AlH3(NMe3) adsorbed on Ir(111), with a quarter layer of O in fcc hollows (2×2), coverage 0.98 per nm², intact by rev-vdW-DF2 (remark: not checked against measurements; at best metastable, as a reacted form is lower in r2SCAN+rVV10) => electronic adsorption energy ΔE_ads, exothermic negative -0.46 eV
H2O adsorbed on bare Ge(100), with buckled dimers (p(2×2)), coverage 0.78 per nm², intact by RPA@PBEsol//r²SCAN+rVV10 (remark: this method missed its lab check) => electronic adsorption energy ΔE_ads, exothermic negative -0.45 eV